Computed values

Q: What does r²SCAN give for tetragonal Co₄Fe₃Si (space group No. 139)?
A: The energy released in the reaction with solid sulfur is 0.87 eV per S atom and the first-step mass gain due to S uptake is 29.7 %.